Task: estimate the r2SCAN result for MgCd5S6 (R3).
Answer: calculated band gap 1.98 eV

Task: estimate the AM05 result for Ta8ZrNb (P-1) (remark: doubtful: it includes the strain energy of another functional's geometry).
Answer: energy of mixing from Ta4Nb and Ta4Zr in the I4/m structure 12.63 meV/atom